Computed values

| compound | case | functional | remark | result |
|---|---|---|---|---|
| amorphous Ga-Zn oxide (Ga:Zn = 2:1) | O vacancy holding one H (charge 0; as H on metal; the missing O was bonded to 2 Ga and 1 Zn; nearest metals Zn at 1.7 Å, Ga at 2.1 Å, Ga at 2.5 Å, Ga at 3.0 Å and Ga at 3.2 Å) | HSE06 on r2SCAN geometries | not checked against measurements; a learned potential made the glass; it may ionize in a larger cell; this form is never the stable one in HSE06 | standard deviation of the whole ESR pattern from In, Ga and H hyperfine splittings 122.8 mT; standard deviation of the whole ESR pattern from In, Ga and H hyperfine splittings (without the nucleus that adds most) 2.5 mT; participation ratio of the spin (as a share of a cell of about 170 atoms) 0.022 |
| amorphous In-Ga oxide (In:Ga = 1:1) | O vacancy with one H 3.4 Å away (charge 0; as H on metal; the missing O was bonded to 3 In and 1 Ga; the metals nearest to the vacant site are In at 1.6 Å, Ga at 2.2 Å, In at 2.3 Å, In at 3.3 Å and Ga at 3.6 Å) | HSE06 on r2SCAN geometries | not checked against measurements; a learned potential made the glass; this form is never the stable one in HSE06 | standard deviation of the whole ESR pattern from In, Ga and H hyperfine splittings 358.3 mT; standard deviation of the whole ESR pattern from In, Ga and H hyperfine splittings (without the nucleus that adds most) 79.9 mT; participation ratio of the spin (as a share of a cell of about 180 atoms) 0.035 |
| a-InGaO (In:Ga = 1:2) | O vacancy holding one H (charge 0; as H on metal; the missing O was bonded to 2 In and 2 Ga; nearest metals Ga at 1.7 Å, Ga at 2.3 Å, In at 2.4 Å, In at 2.6 Å and Ga at 3.6 Å) | LAK on r2SCAN geometries | not checked against measurements; a learned potential made the glass; it may ionize in a larger cell; this form is never the stable one in HSE06 | standard deviation of the whole ESR pattern from In, Ga and H hyperfine splittings 130.1 mT; standard deviation of the whole ESR pattern from In, Ga and H hyperfine splittings (without the nucleus that adds most) 20.0 mT; participation ratio of the spin (as a share of a cell of about 180 atoms) 0.029 |
| amorphous Ga-Zn oxide (Ga:Zn = 5:1) | O vacancy with one H 2.9 Å away (charge 0; as H on metal; the missing O was bonded to 3 Ga; the metals nearest to the vacant site are Ga at 1.7 Å, Ga at 1.8 Å, Ga at 2.2 Å, Ga at 3.4 Å and Ga at 3.4 Å) | LAK on r2SCAN geometries | not checked against measurements; a learned potential made the glass; this form is never the stable one in HSE06 | standard deviation of the whole ESR pattern from In, Ga and H hyperfine splittings 97.1 mT; standard deviation of the whole ESR pattern from In, Ga and H hyperfine splittings (without the nucleus that adds most) 9.8 mT; participation ratio of the spin (as a share of a cell of about 170 atoms) 0.036 |